First-principles data

CsGeBrCl$_{2}$ (Cm) / PBE / ΔE$_{f}$ -1.3 eV/atom
Ga2SeS (Pmn21) / PBE / ΔE$_{f}$ -0.5 eV/atom
Y$_{2}$LaH$_{6}$F$_{3}$ (R$\bar{3}$m) / r2SCAN / ΔE$_{f}$ -1.8 eV/atom
La2Y2N3F3 (Pm) / LDA (remark: doubtful: it includes the strain energy of another functional's geometry) / ΔE$_{f}$ -2.8 eV/atom